crystal; system; method; remark; shift of the vacuum level from the unmodified surface (against the potential deep in the slab) [eV]
diamond(100)-(2×1), with one H on each dimer atom, after replacing 4.0 H per nm² by Cl; 1.01 nm² cell; RPBE//r2SCAN+rVV10; r2SCAN+rVV10 missed its lab check on level shifts; 1.39
(0001) surface of α-quartz SiO₂ with 9.7 F per nm², then 4.2 HF per nm² adsorbed; 1.44 nm² surface cell; r2SCAN+rVV10; a rebuilt layer, which a real surface needn't reach; 0.06
AlN(10-10), with one F on each top Al and one H on each top N, after replacing 4.3 N per nm² by 3 F each; 0.93 nm² cell; rev-vdW-DF2//r2SCAN+rVV10; a rebuilt layer, which a real surface needn't reach; 0.27
GaN(0001) surface with 3/4 ML NH₂ and 1/4 ML NH₃ atop Ga, after substitution of Br for 5.7 NH₂ per nm²; 1.05 nm² surface cell; HSE06//r2SCAN+rVV10; "a rebuilt layer, which a real surface needn't reach; the polar slab has an unscreened field"; 1.81
Ge(100)-(2×1), with one H on each dimer atom, after replacing 3.1 H per nm² by Br; 1.28 nm² cell; r2SCAN+rVV10; this method missed its lab check on level shifts; 0.93
β-Si₃N₄(0001) surface with initial F and NH coverages of 6.0 and 6.0 nm⁻², respectively, after uptake of 1.3 HF per nm²; 1.50 nm² surface cell; r2SCAN+rVV10; a rebuilt layer, which a real surface needn't reach; -0.23
initially bare Si(100), with buckled dimers (p(2×2)), after adsorbing 6.8 S per nm²; 1.18 nm² cell; HSE06//r2SCAN+rVV10; "a rebuilt layer, which a real surface needn't reach; r2SCAN+rVV10 missed its lab check on level shifts"; 0.66
initially bare anatase TiO2(001), after adsorbing 5.5 HBr per nm²; 1.28 nm² cell; RPBE//r2SCAN+rVV10; "a rebuilt layer, which a real surface needn't reach; the starting surface has a lower form"; 1.32
hydroxylated, reconstructed tetragonal SrTiO₃(001) with a SrO termination, twofold Sr-bridging OH and lattice OH, after adsorbing 6.6 HCl per nm²; 1.21 nm² surface cell; HSE06//r2SCAN+rVV10; a rebuilt layer, which a real surface needn't reach; 2.12
hydroxylated monoclinic ZrO₂ (001) surface with 7.5 bridging OH/nm², after uptake of 5.6 HCl/nm²; 1.07 nm² surface cell; RPBE//r2SCAN+rVV10; a rebuilt layer, which a real surface needn't reach; 1.71
clean (110) surface of rutile-phase GeO₂ following HCl adsorption to a coverage of 5.6 molecules/nm²; 1.07 nm² surface cell; r2SCAN+rVV10; sensitive to the slab's thickness; 0.05
initially bare GaAs(110), after adsorbing 2.2 O per nm²; 1.35 nm² cell; RPBE//r2SCAN+rVV10; "a rebuilt layer, which a real surface needn't reach; r2SCAN+rVV10 missed its lab check on level shifts"; -0.12